First-principles data

Formula & Space group & Case & expt. & Functional & Remark & Result \\
\hline
Ga2Al2NAs3 & Cm & - & - & DFT-PBE & - & formation energy -0.41 eV per atom \\
Na2HF & P4/mmm & (110) surface, 9.4 Å film & - & HSE06@PBE & - & theoretical E$_{gap}$ 4.52 eV \\
monoclinic Ga$_2$S$_3$ & - & - & band gap = 3.2 eV & PBE+D3(BJ) & - & theoretical E$_{gap}$ 1.63 eV \\
InGaSe$_2$ & R3m & - & - & DFT (LDA) & - & compression modulus 34 GPa \\
Hf$_4$C$_3$N & Pm$\bar{3}$m & Se-for-C substitution, 1 of 12 replaced & - & DFT-r2SCAN & doubtful: it includes the strain energy of another functional's geometry & substitutional energy 2.31 eV \\
Nb$_8$As$_7$P & P1 & - & - & PET-OMAD-S (machine-learned potential) & - & compression modulus 158 GPa \\
Hf$_2$MoWFe$_8$ & P3m1 & - & - & DFT-PBEsol & doubtful & formation energy -0.17 eV per atom \\
cubic perovskite CsCaCl3 & Pm-3m & - & - & DFT-HSE06 & - & theoretical E$_{gap}$ 6.66 eV \\
In$_2$NP & R3m & neutral P monovacancy (site 2 of 2), simulation box of 32 atoms & - & DFT-PBE & doubtful & net μ$_{spin}$ per cell 0.032 μ_B; maximum local spin moment 0.002 μ_B \\
Ni$_2$PAs & P$\bar{6}$m2 & - & - & DFT-PBEsol & without LO-TO splitting & top zone-centre optical mode 315 cm⁻¹ \\
(100) Ag$_2$HgSiTe$_4$ surface & I$\bar{4}$2m & d$_{slab}$ = 12.6 Å & - & HSEsol & - & theoretical lowest direct bandgap 1.515 eV \\
fluorite-type LuH2 & Fm-3m & (110) surface, 3.5 Å film & - & revPBE+D3(BJ) & - & electron work function 2.26 eV \\